Calculated properties

## F_O in a-InGaZnO4 (cooling rate 3 K/ps), where the removed O had bonds to Ga (1.85 Å), Zn (1.96 Å) and In (2.16 and 2.38 Å)
DD-PBE0 results
remark: a learned potential made the glass; not checked against measurements; one site in one model
Fermi level, counted upwards from the conduction band minimum, at which the ion takes two electrons and parts into a neutral O vacancy and a distant ion (charge +1): -0.13 eV

## substitutional F at the O site in a-InGaZnO with In:Ga:Zn = 2:1:1, O site, d(Ga–O) = 1.83, 1.88 Å and d(In–O) = 2.12 Å in the defect-free cell
HISS results
remark: a learned potential made the glass; not checked against measurements; one site in one model
Fermi level, counted upwards from the conduction band minimum, at which the ion takes two electrons and parts into a neutral O vacancy and a distant ion (charge +1): 0.28 eV

## fluorine incorporated in place of oxygen in an amorphous In-Ga-O network (In-to-Ga ratio of 1 to 2), at an O site with original Ga–O bond lengths of 1.86, 1.87 and 2.06 Å
HSE06 (relaxed in HSE06) results
remark: a learned potential made the glass; not checked against measurements; one site in one model
Fermi level, counted upwards from the conduction band minimum, at which the ion takes two electrons and parts into a neutral O vacancy and a distant ion (charge +1): 0.73 eV

## chlorine incorporated in place of oxygen in an amorphous Ga-Zn-O network (Ga-to-Zn ratio of 1 to 1), O site, d(Ga–O) = 1.84, 1.89 Å and d(Zn–O) = 1.91 Å in the defect-free cell
HISS results
remark: a learned potential made the glass; not checked against measurements; one site in one model; includes a lasting rearrangement of the glass
Fermi level, counted upwards from the conduction band minimum, at which the ion takes two electrons and parts into a neutral O vacancy and a distant ion (charge +1): -0.26 eV

## substitutional Cl at the O site in a-InGaZnO with In:Ga:Zn = 3:1:1, O site with Zn–O = 2.07 Å and In–O = 2.12, 2.16, 2.22 Å before defect formation
HISS results
remark: a learned potential made the glass; not checked against measurements; one site in one model
Fermi level, counted upwards from the conduction band minimum, at which the ion takes two electrons and parts into a neutral O vacancy and a distant ion (charge +1): 0.22 eV

## substitutional F at the O site in a-InGaZnO with In:Ga:Zn = 1:3:2, O site with Ga–O = 1.82 Å and Zn–O = 1.99, 2.00, 2.02 Å before defect formation
DFT-r2SCAN results
remark: a learned potential made the glass; not checked against measurements; one site in one model
Fermi level, counted upwards from the conduction band minimum, at which the ion takes two electrons and parts into a neutral O vacancy and a distant ion (charge +1): 0.52 eV